DFT results

SnTaS2 [P-6m2]
functional: r2SCAN, with independent particles
film k at 248 nm: 1.56
index of refraction of the film at 248 nm: 2.76

Zr2BeBN [R3m]
functional: r2SCAN meta-GGA
lowest principal value of ρe-ph at 300 K from the r2SCAN functional: 11.96 micro-ohm cm
ρ_max/ρ_min over crystal directions in r2SCAN: 1.29
Ziman resistivity ρe-ph at T = 77 K: 0.73 micro-ohm cm
phonon-limited (1/ρ)(dρ/dT) at T = 300 K from r2SCAN: 0.488 % per K
Drude momentum relaxation time at T = 300 K calculated with r²SCAN: 28.3 fs
unscreened plasma frequency ωp from the r²SCAN functional: 3.51 eV